[r2SCAN+rVV10 on r2SCAN geometries] monoclinic HfO₂(-111) after fluorination to a coverage of 18.3 F/nm², one impact of a neutral 75 eV Ar atom, incident along the normal, aimed at a point 0.1 Å from the middle of the widest gap between the top atoms, on a line that passes 1.73 Å from F 1.0 Å above the top and 1.85 Å from F 0.3 Å above the top, slab at 0 K (remark: not checked against measurements; an atom too slow to escape was removed all the same; one trajectory, not a mean): net energy change of the relaxed slab plus any departed species at rest, relative to the pristine slab and the free projectile = 9.68 eV